First-principles data

We ran r2SCAN meta-GGA on ordered W0.5Mo0.5Al5 (P312, #149) and found that its unit-cell edge length a is 4.868 Å and its unit-cell edge length c is 8.822 Å.
When B(Si) (site 2 of 3) in SnSi2Ge3 (Cm, #8) (site fraction 1/12) is calculated with DFT (PBE), the unit-cell edge length a is 7.026 Å, the unit cell dimension b is 12.20 Å, the unit-cell edge length c is 7.058 Å, the average distance from the dopant site to its 4 nearest neighbors is 2.194 Å and the relative variation of the volume per atom is -2.663 %.
We ran r2SCAN+D3(BJ) on Nb2MoReS8 (Pmm2) and found that its unit-cell edge length a is 3.228 Å, its unit cell dimension b is 12.18 Å and its unit-cell edge length c is 5.596 Å.
We ran DFT (PBEsol) on PdNi2 (P-3m1) and found that its unit-cell edge length a is 2.600 Å, its unit-cell edge length c is 6.161 Å, its ρ_calc is 10.30 g/cm^3, its mean nearest-neighbour (NN) spacing is 2.475 Å and its smallest interatomic separation is 2.412 Å.
We ran DFT (PBE) on InAgAu3 (P3m1, #156) and found that its unit-cell edge length a is 4.599 Å and its unit-cell edge length c is 5.738 Å.
When In4TeSe2S (P3m1, #156) is calculated with PBE+D3(BJ), the unit-cell edge length a is 4.070 Å and the unit-cell edge length c is 16.81 Å.
Experiment gives PtGa (P213) a = 4.91 Å (FeSi type, X-ray diffraction). We ran DFT (PBE) on PtGa (P213) and found that its unit-cell edge length a is 4.972 Å.
We ran DFT (PBE) on Fe(Cu) in Al4Cu (I4/mmm, #139) (site fraction 1/5) and found that its unit-cell edge length a is 2.824 Å, its unit-cell edge length c is 19.01 Å, its average distance from the dopant site to its 12 nearest neighbors is 2.634 Å and its relative variation of the volume per atom is -1.146 %.
When IrMo (R-3m, #166) is calculated with DFT (PBEsol), the unit-cell edge length a is 2.731 Å and the unit-cell edge length c is 13.56 Å.
We ran DFT (PBEsol) on ScYN2 (Cm, #8) and found that its unit-cell edge length a is 10.95 Å, its unit cell dimension b is 3.298 Å and its unit-cell edge length c is 9.364 Å.
We ran DFT (PBEsol) on Cu(Fe) (site 1 of 2) in NiCoFe2B4 (Pm, #6) (Cu doping level: 12.5%) and found that its unit-cell edge length a is 3.927 Å, its unit cell dimension b is 3.031 Å, its unit-cell edge length c is 5.161 Å, its average distance from the dopant site to its 7 nearest neighbors is 2.166 Å and its relative variation of the volume per atom is 0.264 %.
We ran DFT (PBE) on CrHfCN (Cm) and found that its unit-cell edge length a is 5.423 Å, its unit cell dimension b is 3.173 Å and its unit-cell edge length c is 5.277 Å.